Calculated properties

Task: estimate the DFT-PBEsol result for Nb2Co3Zn2 (R-3m) (no spin).
Answer: density of states within about 0.4 eV of the Fermi level 0.653 states/eV per atom and energy relative to the ferromagnetic start 12.01 meV per Co atom